Calculated properties

r²SCAN gives a Sb dopant on a Si site (SbSi) in SrPd$_2$GaSi (P4/nmm) (substituted fraction x = 1/8) a density of states within about 0.4 eV of the Fermi level of 0.516 states/eV per atom.
r²SCAN+SOC predicts that ZrAu (P4/nmm) has a calculated band gap of 0.00 eV.